Relaxed structures from a DFT study of an O vacancy near the interface of La-doped HfO2/SiO2 on Si(001)

They can include metastable forms and reference structures, such as a clean host or a free molecule. Learned potentials proposed many of the starting structures, and made any amorphous part.

A reaction's end (H4Hf29La4O127Si122), relaxed in HSE06:
286
Lattice="10.8885 0 0 0 10.8885 0 -0.2157 0.2866 38.3443" pbc="T T T"
Si 7.348 1.498 0.161
Si 6.418 6.607 0.34
Si 3.553 9.468 0.303
Si 9.241 3.971 0.463
Si 4.3 4.351 0.534
Si 1.637 7.015 0.487
Si 9.936 10.031 0.538
Si 0.669 0.951 0.63
Si 5.532 2.627 1.509
Si 5.309 8.326 1.536
Si 8.009 5.513 1.707
Si 10.876 8.213 1.683
Si 2.497 0.04 1.777
Si 8.239 0.097 1.818
Si 10.743 2.785 1.824
Si 2.773 5.525 1.873
Si 4.027 1.424 2.94
Si 6.721 4.065 3.043
Si 9.431 6.882 2.999
Si 6.714 9.604 2.969
Si 1.303 4.149 3.086
Si 4.074 6.99 3.119
Si 1.252 9.546 3.18
Si 9.43 1.498 3.257
Si 5.35 0.068 4.352
Si 2.687 2.773 4.384
Si 5.394 5.51 4.391
Si 10.794 5.529 4.391
Si 8.072 8.243 4.361
Si 10.807 0.069 4.501
Si 8.038 2.83 4.532
Si 2.657 8.241 4.503
Si 4.001 4.171 5.749
Si 1.325 1.432 5.796
Si 6.668 1.419 5.794
Si 9.453 4.196 5.803
Si 1.262 6.864 5.791
Si 6.758 6.864 5.76
Si 4.024 9.628 5.792
Si 9.41 9.588 5.777
Si 8.061 0.062 7.125
Si 5.331 2.811 7.136
Si 10.816 2.808 7.122
Si 2.632 5.502 7.124
Si 5.379 8.233 7.112
Si 10.793 8.248 7.131
Si 2.668 0.078 7.167
Si 8.104 5.543 7.165
Si 9.43 1.437 8.464
Si 3.99 1.462 8.522
Si 1.276 4.159 8.492
Si 6.717 4.161 8.489
Si 4.001 6.877 8.468
Si 9.455 6.909 8.516
Si 1.279 9.599 8.5
Si 6.718 9.6 8.49
Si 5.381 0.102 9.839
Si 10.816 0.114 9.831
Si 8.05 2.767 9.842
Si 5.355 5.526 9.843
Si 10.825 5.54 9.841
Si 2.643 8.218 9.849
Si 2.603 2.8 9.865
Si 8.078 8.261 9.853
Si 9.449 4.142 11.124
Si 3.98 4.153 11.186
Si 1.3 6.854 11.246
Si 6.721 6.89 11.201
Si 4.016 9.626 11.153
Si 9.433 9.664 11.163
Si 6.682 1.446 11.278
Si 1.254 1.462 11.256
Si 8.083 5.447 12.473
Si 5.37 8.299 12.526
Si 10.796 8.304 12.477
Si 2.686 10.973 12.535
Si 8.115 0.107 12.594
Si 5.237 2.799 12.623
Si 10.75 2.861 12.585
Si 2.655 5.438 12.616
Si 9.464 6.848 13.73
Si 4.028 6.904 13.848
Si 1.275 9.661 13.838
Si 6.672 4.17 13.879
Si 6.743 9.633 13.931
Si 9.405 1.531 13.99
Si 3.876 1.438 14.082
Si 1.277 4.075 14.052
Si 0.295 0.491 15.082
Si 0.208 5.871 15.106
Si 7.914 7.935 15.069
Si 2.455 8.08 15.101
Si 5.612 5.808 15.176
Si 5.59 0.318 15.266
Si 7.737 2.642 15.303
Si 1.961 2.194 15.421
O 1.329 6.981 15.539
O 6.778 6.892 15.626
O 6.671 1.464 15.732
O 8.845 8.403 16.331
H 5.014 5.241 16.41
H 10.779 10.878 16.411
O 10.435 5.461 16.532
O 3.14 8.631 16.473
O 5.018 10.5 16.621
O 8.158 3.45 16.661
O 2.002 2.381 17.087
Si 3.765 9.814 17.366
O 2.623 10.877 17.686
Si 8.887 8.341 17.928
Si 10.477 5.656 18.114
Si 8.094 3.984 18.182
Si 1.897 1.288 18.325
O 7.198 5.326 18.378
O 9.439 9.755 18.419
O 9.844 7.126 18.53
O 7.41 8.006 18.475
O 0.349 0.845 18.62
O 9.581 4.43 18.669
O 1.07 5.653 18.742
O 4.288 9.199 18.761
O 7.479 2.799 19.074
O 5.175 6.768 19.096
Si 6.789 6.675 19.181
Si 10.278 10.71 19.427
O 2.555 1.723 19.728
Si 4.252 7.919 19.758
O 5.65 1.012 19.96
O 3.233 4.762 19.972
Si 2.041 5.841 20.02
O 2.767 7.298 19.99
Si 6.511 2.32 20.272
O 0.288 9.612 20.27
O 9.291 0.59 20.408
O 5.58 3.642 20.6
O 7.278 6.722 20.722
O 2.842 9.954 20.89
O 5.064 8.533 21.045
O 0.563 3.13 21.243
Si 4.248 4.397 21.181
Hf 4.696 10.67 21.2
O 1.085 5.7 21.349
O 9.518 5.081 21.521
La 9.959 7.469 21.471
Si 1.379 9.839 21.493
O 7.385 2.151 21.634
O 8.44 9.182 21.644
Hf 2.142 2.038 21.698
Si 0.059 4.467 21.934
O 4.899 5.667 21.945
Hf 8.276 0.294 22.08
O 1.015 0.351 22.242
O 3.408 3.543 22.23
La 7.331 4.682 22.325
Hf 6.764 8.284 22.33
O 6.301 10.389 22.41
O 3.844 0.962 22.496
O 1.074 8.613 22.454
O 7.801 6.769 23.162
O 9.504 0.574 23.526
O 0.002 4.226 23.523
O 2.64 6.836 23.712
O 10.232 7.419 23.735
O 1.857 2.058 23.874
Hf 4.462 6.271 23.877
O 5.355 7.995 23.884
O 6.031 4.828 24.274
O 7.603 9.063 24.327
Hf 0.388 0.783 24.385
O 5.583 2.094 24.461
Hf 1.149 7.898 24.459
Hf 3.735 1.483 24.559
Hf 8.677 7.435 24.962
O 1.304 9.984 25.016
O 4.171 10.464 24.96
Hf 5.947 9.607 25.324
Hf -0.131 4.284 25.491
O 0.794 6.053 25.459
O 9.013 5.437 25.565
O 10.453 2.099 25.724
Hf 6.018 3.49 25.771
O 4.21 5.913 25.851
O 9.874 8.428 26.24
O 2.531 1.056 26.348
O 2.253 7.947 26.285
O 7.756 2.877 26.436
Hf 2.897 9.83 26.577
O 4.829 8.625 26.671
O 6.755 10.751 26.719
O 1.559 4.022 26.776
Hf 2.35 5.946 26.763
O 7.446 7.374 26.793
O 6.365 4.992 27.274
Hf 9.238 1.936 27.441
Hf 5.427 6.793 27.358
O 9.928 4.05 27.52
Hf 8.33 5.396 27.523
O 9.744 10.87 27.797
Hf 3.454 2.013 27.881
Hf 9.056 8.765 28
O 4.152 10.846 28.027
O 3.814 5.934 28.292
O 1.126 6.125 28.404
O 1.764 9.629 28.394
Hf 6.257 0.272 28.587
O 9.242 6.772 28.688
O -0.041 2.093 28.781
Hf 0.754 4.021 28.764
O 7.684 1.733 28.988
O 5.124 2.069 29.138
O 2.602 3.364 29.138
O 7.484 9.544 29.097
O 5.812 7.167 29.319
Hf 0.381 11.024 29.277
O 8.065 4.602 29.421
O 10.393 9.102 29.502
O 2.307 0.909 29.59
Hf 1.179 7.714 29.709
O 3.23 8.001 29.827
Hf 3.304 10.028 29.967
Hf 6.748 3.258 30.164
Hf 4.158 6.135 30.238
O 5.32 10.161 30.194
O 5.141 4.399 30.525
O 0.003 4.594 30.623
Hf 6.495 8.556 30.665
Hf 9.134 5.854 30.782
O 2.212 5.751 30.853
O 8.138 7.555 30.934
O -0.124 7.1 31.026
O -0.1 0.526 31.242
La 3.605 2.33 31.196
O 1.513 9.282 31.17
O 6.133 2.002 31.693
O 1.209 2.873 31.776
O 7.897 4.268 31.849
Si 1.358 4.652 31.796
O 5.119 7.388 31.77
O 3.388 10.885 31.867
La 9.78 8.888 32.032
Si 0.067 1.789 32.242
O 9.472 2.365 32.356
O 7.292 9.538 32.502
O 2.964 4.277 32.565
O 9.316 6.567 32.951
Si 8.495 3.41 33.095
O 0.663 5.19 33.143
Hf 2.309 9.705 33.058
Si 6.055 1.957 33.312
Si 4.633 7.419 33.332
O 3.111 7.939 33.357
O 4.833 3.015 33.648
O 0.539 1.323 33.74
O 5.822 0.442 33.827
Si 3.983 4.429 33.81
O 4.783 5.852 33.788
O 7.393 2.581 33.937
Si 10.176 5.611 33.889
O 0.319 9.715 33.873
Si 6.506 9.832 33.896
O 5.509 8.549 34.108
O 9.312 4.264 34.169
O 3.059 10.672 34.625
Si 0.058 11.053 34.798
O 3.257 4.412 35.22
O 9.435 0.486 35.281
O 10.566 6.186 35.339
O 7.401 9.854 35.26
Si 2.623 0.384 36.032
O 2.74 1.999 36.076
O 1.008 10.962 36.104
Si 8.253 10.793 36.267
Si 2.505 3.562 36.35
O 0.963 4.058 36.37
Si 0.105 5.405 36.684
O 7.268 0.968 37.045
O 3.482 10.61 37.248
H 6.832 7.418 37.446
O 9.044 9.947 37.406
O 9.685 4.98 37.513
O 0.947 6.475 37.526
H 0.784 1.778 37.649
O 3.171 3.927 37.752
O 8.013 3.12 38.215
O 5.092 5.756 38.222
O 2.41 8.467 38.256
